formula & space group & case & method & remark & defect formation energy [eV] \\
\hline
Mg₅Al₉ & R-3m & Mg_{Al}× center (site 2 of 3), 56-atom simulation cell, Mg-rich chemical potentials & BLYP & doubtful: it includes the strain energy of another functional's geometry & 0.1 \\
W3MoGe2Si6 & C2/m & neutral W-on-Ge antisite, 36-atom cell, from the pure elements & r2SCAN+SOC & doubtful: it includes the strain energy of another functional's geometry & 2.8 \\
Ti₂VPd₉ & P4/mmm & neutral vanadium-on-titanium antisite defect, 48-atom cell, chemical potentials of the pure elements & DFT-PBEsol & - & 1.7 \\
Ca₂CoSn₈ & P4/mmm & Sn_{Ca}× center, 33-atom cell, chemical potentials of the pure elements & PET-OMAD-S (machine-learned potential) & - & 2.1 \\
TiIr₄Zn₂Ga & P4/mmm & V_{Ga}× center, 32-atom cell, chemical potentials of the pure elements & r2SCAN+SOC & doubtful: it includes the strain energy of another functional's geometry & 3.5 \\
Ag₂Cu₃ & P4₂/m & V_{Cu}× center (next to 4 Ag and 8 Cu), 30-atom simulation cell, Ag-rich chemical potentials & DFT-r2SCAN & - & 1.0 \\
LaYO3 & P-6m2 & neutral La vacancy, 30-atom cell, from the pure elements & DFT-PBEsol & - & 10.5 \\
HfAuAg & P4/nmm & neutral Ag vacancy, 24-atom cell, from the pure elements & PET-OMat-S (machine-learned potential) & - & 0.7 \\